Computed values

With r2SCAN+rVV10, we obtain for VCrS4 (No. 187) a √⟨u²⟩ per Cartesian component for Cr at 298 K of 0.077 Å, a √⟨u²⟩ per Cartesian component for V at 298 K of 0.078 Å and a √⟨u²⟩ per Cartesian component for S at 298 K of 0.085 Å.
With r2SCAN, we obtain for PtIn6Ge2O9 (Fm-3m) a √⟨u²⟩ per Cartesian component for Pt at 298 K of 0.068 Å, a √⟨u²⟩ per Cartesian component for In at 298 K of 0.078 Å, a √⟨u²⟩ per Cartesian component for Ge at 298 K of 0.067 Å and a √⟨u²⟩ per Cartesian component for O at 298 K of 0.089 Å.
With r2SCAN, we obtain for InCuSeS (No. 9) a √⟨u²⟩ per Cartesian component for Cu at 298 K of 0.134 Å, a √⟨u²⟩ per Cartesian component for In at 298 K of 0.108 Å, a √⟨u²⟩ per Cartesian component for Se at 298 K of 0.103 Å and a √⟨u²⟩ per Cartesian component for S at 298 K of 0.103 Å.
Calculations on Sc3Al5O12 (Ia-3d) with r2SCAN yield a √⟨u²⟩ per Cartesian component for Sc at 298 K of 0.069 Å, a √⟨u²⟩ per Cartesian component for Al at 298 K of 0.058 Å and a √⟨u²⟩ per Cartesian component for O at 298 K of 0.069 Å.
Calculations on Pt2Mn2O7 (No. 227) with r2SCAN+U yield a √⟨u²⟩ per Cartesian component for Mn at 298 K of 0.074 Å, a √⟨u²⟩ per Cartesian component for Pt at 298 K of 0.049 Å and a √⟨u²⟩ per Cartesian component for O at 298 K of 0.079 Å.
With r2SCAN+rVV10, we obtain for Sr5N2Se2 (No. 12) a √⟨u²⟩ per Cartesian component for Sr at 298 K of 0.109 Å, a √⟨u²⟩ per Cartesian component for N at 298 K of 0.106 Å and a √⟨u²⟩ per Cartesian component for Se at 298 K of 0.105 Å.
With r2SCAN+rVV10, we obtain for boron iodide (BI3) (No. 176) a √⟨u²⟩ per Cartesian component for B at 298 K of 0.174 Å and a √⟨u²⟩ per Cartesian component for I at 298 K of 0.204 Å.
Calculations on CuAsTe (No. 62) with r2SCAN yield a √⟨u²⟩ per Cartesian component for Cu at 298 K of 0.119 Å, a √⟨u²⟩ per Cartesian component for As at 298 K of 0.105 Å and a √⟨u²⟩ per Cartesian component for Te at 298 K of 0.103 Å.
With r2SCAN+rVV10, we obtain for Bi2Ba2O2Se3 (No. 12) a √⟨u²⟩ per Cartesian component for Ba at 298 K of 0.100 Å, a √⟨u²⟩ per Cartesian component for Bi at 298 K of 0.101 Å, a √⟨u²⟩ per Cartesian component for O at 298 K of 0.105 Å and a √⟨u²⟩ per Cartesian component for Se at 298 K of 0.112 Å.
With r2SCAN, we obtain for Pt5Mn (No. 65) a √⟨u²⟩ per Cartesian component for Mn at 298 K of 0.072 Å and a √⟨u²⟩ per Cartesian component for Pt at 298 K of 0.065 Å.
With r2SCAN, we obtain for ZnPt5P (No. 123) a √⟨u²⟩ per Cartesian component for Pt at 298 K of 0.074 Å, a √⟨u²⟩ per Cartesian component for Zn at 298 K of 0.093 Å and a √⟨u²⟩ per Cartesian component for P at 298 K of 0.070 Å.
With r2SCAN, we obtain for Cr4BaS7 (No. 14) a √⟨u²⟩ per Cartesian component for Ba at 298 K of 0.128 Å, a √⟨u²⟩ per Cartesian component for Cr at 298 K of 0.079 Å and a √⟨u²⟩ per Cartesian component for S at 298 K of 0.090 Å.
Calculations on calcium metaniobate (CaNb2O6) (No. 12) with r2SCAN yield a √⟨u²⟩ per Cartesian component for Ca at 298 K of 0.093 Å, a √⟨u²⟩ per Cartesian component for Nb at 298 K of 0.065 Å and a √⟨u²⟩ per Cartesian component for O at 298 K of 0.092 Å.
Calculations on LiBa4Sb3O12 (Im-3m) with r2SCAN yield a √⟨u²⟩ per Cartesian component for Li at 298 K of 0.187 Å, a √⟨u²⟩ per Cartesian component for Ba at 298 K of 0.081 Å, a √⟨u²⟩ per Cartesian component for Sb at 298 K of 0.055 Å and a √⟨u²⟩ per Cartesian component for O at 298 K of 0.090 Å.
With r2SCAN, we obtain for InCuHo (No. 189) a √⟨u²⟩ per Cartesian component for Ho at 298 K of 0.086 Å, a √⟨u²⟩ per Cartesian component for Cu at 298 K of 0.097 Å and a √⟨u²⟩ per Cartesian component for In at 298 K of 0.087 Å.
With r2SCAN+U, we obtain for cesium hexafluoronickelate(IV) (Cs2NiF6) (No. 225) a √⟨u²⟩ per Cartesian component for Cs at 298 K of 0.151 Å, a √⟨u²⟩ per Cartesian component for Ni at 298 K of 0.131 Å and a √⟨u²⟩ per Cartesian component for F at 298 K of 0.161 Å.